{"formula": "the gas-phase dissociative ionization e⁻ + BMe(OMe) → B(OMe) + CH3⁺ + 2 e⁻", "xc": "PBE0-D3(BJ)//ωB97X-D3(BJ)", "remark": "not checked against measurements", "thermochemical threshold energy at 0 K [eV]": 12.61}
{"formula": "dissociative electron attachment to gas-phase SiH(vinyl) yielding SiH⁻ and neutral C₂H₃", "xc": "PBE0-D3(BJ)//ωB97X-D3(BJ)", "remark": "not checked against measurements", "thermochemical threshold energy at 0 K [eV]": 2.17}
{"formula": "gas-phase reaction e + Fe(OH) → OH⁺ + Fe + 2e", "xc": "CCSD(T)//ωB97X-D3(BJ)", "remark": "not checked against measurements; a ground state's spin is unsure", "thermochemical threshold energy at 0 K [eV]": 16.39}
{"formula": "the gas-phase dissociative electron attachment e⁻ + POBr → PO⁻ + Br", "xc": "r2SCAN-D4//ωB97X-D3(BJ)", "remark": "not checked against measurements", "thermochemical threshold energy at 0 K [eV]": 1.92}
{"formula": "gas-phase ion-pair dissociation e⁻ + AlOI → AlI⁺ + O⁻ + e⁻", "xc": "B2GP-PLYP-D3(BJ)//ωB97X-D3(BJ)", "remark": "not checked against measurements", "thermochemical threshold energy at 0 K [eV]": 11.73}
{"formula": "gas-phase dissociative ionization e⁻ + Zr(OMe)4(CO) → Zr(OMe)3(CO)⁺ + OCH3 + 2 e⁻", "xc": "B2GP-PLYP-D3(BJ)//ωB97X-D3(BJ)", "remark": "not checked against measurements", "thermochemical threshold energy at 0 K [eV]": 9.80}
{"formula": "the gas-phase dissociative electron attachment e⁻ + GaMe2(OSiH3) → GaMe2⁻ + SiH3O", "xc": "r2SCAN-D4//ωB97X-D3(BJ)", "remark": "not checked against measurements", "thermochemical threshold energy at 0 K [eV]": 3.83}
{"formula": "process SnBr₂I(g) + e⁻ → SnBr₂(g) + I⁺(g) + 2e⁻", "xc": "r2SCAN-D4//ωB97X-D3(BJ)", "remark": "not checked against measurements", "thermochemical threshold energy at 0 K [eV]": 11.41}
{"formula": "gas-phase dissociative electron attachment e⁻ + disilazane → NSi2H6⁻ + H", "xc": "B2GP-PLYP-D3(BJ)//ωB97X-D3(BJ)", "remark": "not checked against measurements", "thermochemical threshold energy at 0 K [eV]": 1.68}
{"formula": "process NbOBr₃(g) + e⁻ → NbBr₃(g) + O⁺(g) + 2e⁻", "xc": "PBE0-D3(BJ)//ωB97X-D3(BJ)", "remark": "not checked against measurements", "thermochemical threshold energy at 0 K [eV]": 21.10}
{"formula": "gas-phase dissociative electron attachment e⁻ + InH2(NEt2) → InH2⁻ + NEt2", "xc": "PBE0-D3(BJ)//ωB97X-D3(BJ)", "remark": "not checked against measurements", "thermochemical threshold energy at 0 K [eV]": 1.19}
{"formula": "O⁻ production by DEA to gas-phase NiO₂ with NiO as the neutral fragment", "xc": "r2SCAN-D4//ωB97X-D3(BJ)", "remark": "not checked against measurements; a ground state's spin is unsure", "thermochemical threshold energy at 0 K [eV]": 1.70}
{"formula": "gas-phase ion-pair dissociation e⁻ + NFBr₂ → NFBr⁺ + Br⁻ + e⁻", "xc": "r2SCAN-D4//ωB97X-D3(BJ)", "remark": "not checked against measurements", "thermochemical threshold energy at 0 K [eV]": 8.18}
{"formula": "gas-phase ion-pair formation e⁻ + AlMe2(NHtBu) → AlMe2⁻ + NHtBu⁺ (rearranged) + e⁻", "xc": "ωB97M-V//ωB97X-D3(BJ)", "remark": "not checked against measurements", "thermochemical threshold energy at 0 K [eV]": 8.45}
{"formula": "gas-phase ion-pair formation e⁻ + TeMe(SMe) → Te(SMe)⁻ + CH3⁺ + e⁻", "xc": "CCSD(T)//ωB97X-D3(BJ)", "remark": "not checked against measurements", "thermochemical threshold energy at 0 K [eV]": 9.98}
{"formula": "dissociative electron attachment to gas-phase CoF₂(NH₂) yielding CoF(NH₂)⁻ + F", "xc": "r2SCAN-D4//ωB97X-D3(BJ)", "remark": "not checked against measurements", "thermochemical threshold energy at 0 K [eV]": 2.45}